DFT results

crystal; space group; case; functional; remark; equilibrium activation energy of diffusion by vacancies, from its most stable site [eV]
Zr; P63/mmc; dissolved Ir; PBEsol on r2SCAN geometries; the same calculation in r2SCAN missed its lab check on differences between solutes; 2.94